First-principles data

Mo substituting for W in TaWV2C4 (P2/m) (1 in 4) was studied in DFT (r2SCAN), where its unit-cell parameter a equals 5.228 angstrom, its b equals 3.047 angstrom, its cell parameter along the c axis equals 5.260 angstrom, its average distance from the dopant site to its 6 nearest neighbors equals 2.191 angstrom and its per-atom volume change ΔV/V_0 equals 0.043 %. A neutral S vacancy (2-fold site) in AuSbS2 (P-1) (32-atom cell) was studied in DFT-PBEsol, where its mean radial shift ⟨Δr⟩ of the defect's first neighbours (negative if inward) equals -0.277 angstrom and its largest atomic shift in the host crystal equals 0.649 angstrom. Ga on the Si site (site 2 of 2) in α-SrSiO3 (No. 15) (sublattice concentration 1/6) was studied in DFT (r2SCAN), where its unit-cell parameter a equals 12.43 angstrom, its b equals 7.227 angstrom, its cell parameter along the c axis equals 10.91 angstrom, its average distance from the dopant site to its 4 nearest neighbors equals 1.830 angstrom and its per-atom volume change ΔV/V_0 equals 1.902 %. Within DD-PBE0, Hf2Sn2S3Se5 (P3m1) is found to have a calculated largest E_g near the Fermi energy of 1.083 eV and a calculated occupied-unoccupied gap of 1.083 eV.